Computed values

H2 dissociation (H2* → 2 H*) on Mo(321) with 5.4 preadsorbed SiCl per nm², 1.11 nm² of surface per periodic cell by rev-vdW-DF2 (remark: the layer is metastable) → H-H distance in the transition state (breaking bond) 1.21 Å, magnitude of the transition state's imaginary frequency (rigid slab) 911 cm-1, net Bader charge on the adsorbate in the transition state -0.37 e, zero-point correction to the forward barrier -0.10 eV
the reaction H2* + F* → HF* + H* on Al-terminated RuAl(100) by rev-vdW-DF2 → H-H distance in the transition state (breaking bond) 1.26 Å, H-F distance in the transition state (forming bond) 1.06 Å, magnitude of the transition state's imaginary frequency (rigid slab) 102 cm-1, net Bader charge on the adsorbate in the transition state -0.92 e, zero-point correction to the forward barrier 0.06 eV
H2* dissociation to 2 H* on Rh(111) pre-covered with 7.0 Cl atoms/nm², 1.01 nm² of surface per periodic cell by rev-vdW-DF2 → H-H distance in the transition state (breaking bond) 1.15 Å, magnitude of the transition state's imaginary frequency (rigid slab) 724 cm-1, net Bader charge on the adsorbate in the transition state 0.03 e, zero-point correction to the forward barrier -0.01 eV
reaction of adsorbed H2 with adsorbed Cl to give adsorbed HCl and adsorbed H on the (111) surface of NiSi terminated by both Ni and Si by rev-vdW-DF2 → H-H distance in the transition state (breaking bond) 0.96 Å, H-Cl distance in the transition state (forming bond) 1.62 Å, magnitude of the transition state's imaginary frequency (rigid slab) 296 cm-1, net Bader charge on the adsorbate in the transition state -0.66 e, zero-point correction to the forward barrier 0.03 eV